orthorhombic Pd2PtBi (#51) by r²SCAN+rVV10 -> volume 17.2 Å³ per atom